Computed values

Task: estimate the AM05 result for ordered Ba<sub>2</sub>SiSe<sub>1.5</sub>S<sub>2.5</sub> (No. 1) (remark: doubtful).
Answer: directionally averaged hole effective mass (harmonic mean) 0.545 m0

Task: estimate the CHGNet 0.3.0 (machine-learned potential) result for CaAlGa<sub>3</sub>O<sub>7</sub> (No. 1) (+1% uniaxial strain along [010]) (remark: without LO-TO splitting).
Answer: highest-frequency Γ mode without LO–TO splitting 796 cm^-1

Task: estimate the HSE12s result for CaAuZn<sub>2</sub>Ge (No. 107).
Answer: lowest zone-centre optic mode frequency (negative when imaginary) 73.98 cm^-1

Q: What does r²SCAN give for BaZnO<sub>2</sub> (No. 152) (-3.6% uniaxial strain along [0001])?
A: The total (electronic + ionic) dielectric constant is 13.0.

Task: estimate the AM05 result for Ac<sub>4</sub>N<sub>2</sub>S<sub>3</sub> (No. 12).
Answer: effective mass of electrons 0.93 m0

Task: estimate the r²SCAN result for ordered In<sub>0.2</sub>Al<sub>0.8</sub>As<sub>0.6</sub>P<sub>0.4</sub> (No. 44).
Answer: computed lowest direct bandgap 1.589 eV

Q: What does SCAN give for BaSi<sub>2</sub> (No. 141) (remark: doubtful: it includes the strain energy of another functional's geometry)?
A: The heat of formation is -0.33 eV atom⁻¹.
Measurements on BaSi2 (Pnma) find a formation enthalpy of -36.6 kcal/mol (298 K).

Q: What does GGA-PBEsol give for ScSeF (Cmcm)?
A: The directionally averaged hole effective mass (harmonic mean) is 0.465 m0, the G<sub>H</sub> is 33.19 GPa, the isotropic Young's modulus in the Voigt–Reuss–Hill (VRH) scheme is 85.10 GPa, the max. Γ phonon freq. (computed cell) is 523.1 cm^-1, the ν<sub>H</sub> is 0.282 and the aggregate compressional wave velocity V<sub>P</sub> is 4.961 km/s.

Q: What does DFT-LDA give for ordered K<sub>0.5</sub>Na<sub>0.5</sub>InSi (No. 99)?
A: The heat of formation is 0.00 eV atom⁻¹.

Q: What does PET-OMat-S (machine-learned potential) give for D019 Fe3Sn (P63/mmc) (+1% uniaxial strain along [1-100]) (remark: without LO-TO splitting)?
A: The highest-frequency Γ mode without LO–TO splitting is 265 cm^-1.

Task: estimate the HISS result for CdPb<sub>3</sub>Se<sub>3</sub>Te (No. 160).
Answer: Θ<sub>D</sub> (elastic) 119.0 K

Q: What does PET-OMat-S (machine-learned potential) give for cubic perovskite SrFeO3 (Pm-3m)?
A: The lowest zone-centre optic mode frequency (negative when imaginary) is 147.9 cm^-1.